{"compound": "GeBi2Se2Te2", "space_group": "R-3m, No. 166", "method": "r2SCAN meta-GGA", "crystal density [g/cc]": 7.459, "average nearest-neighbour interatomic distance [angstrom]": 2.905, "cell parameter a [angstrom]": 4.192, "c-axis length [angstrom]": 39.66, "average distance from the Bi site to its 6 nearest neighbors [angstrom]": 3.206}
{"compound": "TaLi2O3", "space_group": "C2/c, No. 15", "method": "r2SCAN meta-GGA", "crystal density [g/cc]": 7.419, "average nearest-neighbour interatomic distance [angstrom]": 2.028, "cell parameter a [angstrom]": 5.273, "length of lattice vector b [angstrom]": 8.710, "c-axis length [angstrom]": 5.082, "lattice parameter β (conventional cell) [deg]": 111.3}
{"compound": "CO2", "space_group": "Pbcn", "method": "r2SCAN+rVV10", "crystal density [g/cc]": 1.771, "average nearest-neighbour interatomic distance [angstrom]": 1.161, "c-axis length [angstrom]": 5.653, "minimum nearest-neighbour distance for C [angstrom]": 1.161, "lab value": "CO2 (cubic, Pa-3): density = 1.56 g/cm³ (194 K)"}
{"compound": "SnZnS", "space_group": "P21/m, No. 11", "method": "DFT (PBEsol)", "crystal density [g/cc]": 5.540, "average nearest-neighbour interatomic distance [angstrom]": 2.457, "cell parameter a [angstrom]": 5.843, "length of lattice vector b [angstrom]": 4.057, "c-axis length [angstrom]": 6.194, "lattice parameter β (conventional cell) [deg]": 118.0}
{"compound": "Y4IrTe3", "space_group": "I4/mmm", "method": "r2SCAN meta-GGA", "crystal density [g/cc]": 6.894, "average nearest-neighbour interatomic distance [angstrom]": 2.928, "cell parameter a [angstrom]": 8.574, "c-axis length [angstrom]": 12.20}
{"compound": "HgFe5", "space_group": "Cmmm, No. 65", "method": "DFT (PBEsol)", "crystal density [g/cc]": 10.54, "average nearest-neighbour interatomic distance [angstrom]": 2.451, "cell parameter a [angstrom]": 4.108, "length of lattice vector b [angstrom]": 12.03, "c-axis length [angstrom]": 3.060, "average distance from the Hg site to its 14 nearest neighbors [angstrom]": 2.744}
{"compound": "AlRuSr2O6", "space_group": "Fm-3m, No. 225", "system": "+1% biaxial strain parallel to (001)", "method": "HSE06 hybrid DFT", "remark": "not the ground state", "crystal density [g/cc]": 5.769, "average nearest-neighbour interatomic distance [angstrom]": 2.076, "distance from aluminum to the closest atom in its first coordination shell [angstrom]": 1.885, "longest Al–neighbour distance in the first coordination sphere [angstrom]": 1.935, "strain perpendicular to the (001) plane [%]": -0.753}
{"compound": "AgPt6Fe", "space_group": "P4/mmm, No. 123", "method": "DFT (PBEsol)", "crystal density [g/cc]": 18.74, "average nearest-neighbour interatomic distance [angstrom]": 2.713, "cell parameter a [angstrom]": 3.898, "c-axis length [angstrom]": 7.782, "average distance from the Ag site to its 12 nearest neighbors [angstrom]": 2.792}
{"compound": "CuV7", "space_group": "I4/mmm, No. 139", "method": "r2SCAN meta-GGA", "crystal density [g/cc]": 6.662, "average nearest-neighbour interatomic distance [angstrom]": 2.536, "cell parameter a [angstrom]": 4.179, "c-axis length [angstrom]": 11.99, "average distance from the Cu site to its 8 nearest neighbors [angstrom]": 2.588}
{"compound": "Ba2AsTaO6", "space_group": "Fm-3m, No. 225", "method": "r2SCAN meta-GGA", "crystal density [g/cc]": 7.290, "average nearest-neighbour interatomic distance [angstrom]": 2.198, "cell parameter a [angstrom]": 8.296, "average distance from the As site to its 6 nearest neighbors [angstrom]": 2.153}
{"compound": "InBPSb", "space_group": "P2221", "method": "r2SCAN meta-GGA", "crystal density [g/cc]": 5.406, "average nearest-neighbour interatomic distance [angstrom]": 2.257, "cell parameter a [angstrom]": 4.841, "length of lattice vector b [angstrom]": 7.297, "c-axis length [angstrom]": 4.841, "average distance from the B site to its 4 nearest neighbors [angstrom]": 2.111}
{"compound": "ordered MgGeSb0.5P0.5As", "space_group": "P1, No. 1", "method": "HSE06 hybrid DFT", "crystal density [g/cc]": 4.058, "average nearest-neighbour interatomic distance [angstrom]": 2.472, "cell parameter a [angstrom]": 6.019, "length of lattice vector b [angstrom]": 6.028, "c-axis length [angstrom]": 11.20, "average distance from the Ge site to its 4 nearest neighbors [angstrom]": 2.463}